Computed values

compound & symmetry & system & measured & theory & remark & result \\
\hline
Bi₄Pb₂TlNi₂ & Pmn2₁ & (012) surface, non-spin-polarized & - & DFT (r2SCAN) & - & surface energy 0.16 J m-2 \\
PbIn15Se8S16 & Pm & (11-1) surface & - & DFT (r2SCAN) & perhaps lowered by a distortion & surface energy 0.36 J m-2 \\
In₄Na₅I₉ & I4/mmm & - & - & HSE06 with spin-orbit coupling & - & theoretical VBM–CBM gap 2.32 eV \\
Zn₂Rh₂NiFe & P3̄m1 & - & - & DFT (r2SCAN) & - & maximum on-site magnetic moment 3.34 μB; μ_0M_s 0.68 T; magnitude of the spin polarization at the Fermi level 24 %; energy of the lowest non-ferromagnetic order relative to the ferromagnetic state 68.3 meV per magnetic atom \\
W₂In₂O₇ & P2₁/c & - & - & DFT (r2SCAN) & - & average volume per atom 15.4 A^3/atom \\
ZnSnP2 & Cm & - & ZnSnP2 (chalcopyrite, I-42d): density 4.53 g/cm³ (from lattice constants) & DFT (r2SCAN) & - & mass density 4.52 g/cm^3; ΔE vs. competing phases 12 meV/atom; cohesive energy 3.14 eV/atom \\
ReLa₃O₆Cl₃ & P6₃/m & - & - & r²SCAN+rVV10 & - & mass density 6.45 g/cm^3; ΔE vs. competing phases -38 meV/atom; cohesive energy 6.28 eV/atom \\
copper germanate & Pmma & - & - & hybrid DFT (HSE06) & the magnetic order is undecided & magnetic moment 0.00 μB per atom \\